First-principles data

| formula | symmetry | system | method | remark | result |
|---|---|---|---|---|---|
| RuAl | Pm-3m | P on Ru's site | RPBE | not checked against measurements | formation energy relative to that of P's most stable site (extreme Ru-rich limit, where a native defect costs no energy) 3.12 eV; formation energy relative to that of P's most stable site (extreme Al-rich limit, where a native defect costs no energy) 1.04 eV; formation energy relative to that of P's most stable site (chemical potentials midway between their two extremes) 2.08 eV |
| reaction Ir(EtCp)(chd)* → Ir(cyclo[C(CHCH3)CHCHCHCH])(chd)* + H* on Ir(111) precovered with 1.2 (EtCp) per nm² | - | 1.61 nm² cell, chd: 1,3-cyclohexadiene | RPBE//rev-vdW-DF2 | the reactant is unbound in this method, so this means little | activation barrier from the adsorbed reactant 0.83 eV |
| free-standing (101) slab of polar orthorhombic (Pca21) HfO2 with 8 cation layers | - | c as the polar axis, O exchanged for F on the negative surface and F⁻ adsorbed on the positive surface, 1 of each per 1×2 cell of area 73 Å² | r2SCAN+rVV10 | not checked against measurements; rough | energy of a triplet state above the singlet 4.3 eV |
| OH-terminated amorphous Ta2O5 (4.7 OH nm⁻²) | - | reaction O-H* + hexyne → O-(hexyne·H)* (hexyne = 3-hexyne), supercell area of 1.27 nm² | r2SCAN+rVV10 | not checked against measurements; one patch of a glass that a learned potential made; the slab has a lower form | reaction energy (from the separated reactants to the adsorbed products, with the surface annealed) -1.79 eV |
| gas-phase dissociative electron attachment e⁻ + MgCl(OSiMe3) → Mg(OSiMe3) + Cl⁻ | - | - | PBE0-D3(BJ)//ωB97X-D3(BJ) | not checked against measurements | thermochemical threshold energy at 0 K 1.13 eV |
| gaseous IrH3⁻ | - | doublet, anion of: iridium trihydride | ωB97X-D3(BJ) | - | zero-point energy 0.475 eV |
| wz-Al0.67Sc0.33N:Zn,Si with 4.17% Zn and 4.17% Si as percentages of all cation sites | - | stress-free, Al28Sc16Si2Zn2N48 SQS supercell, one configuration | LDA | - | static permittivity perpendicular to c (at fixed strain) 9.99; static permittivity along c (at fixed strain) 14.10 |
| initially clean Pt(110) after adsorption of 18.4 Cl atoms per nm² | - | cell area 0.87 nm² | r2SCAN+rVV10 | a rebuilt layer, which a real surface needn't reach; its electronic state is in doubt; r2SCAN+rVV10's magnetism here may be an artefact | mean Bader charge before the modification (surface Pt bonded to 1 Cl of the added atoms) 0.00 e; mean Bader charge after the modification (surface Pt bonded to 1 Cl of the added atoms) 0.14 e; mean length of the intact back bonds to Pt before the modification (surface Pt bonded to 1 Cl of the added atoms) 2.780 Å; mean length of the intact back bonds to Pt after the modification (surface Pt bonded to 1 Cl of the added atoms) 2.740 Å |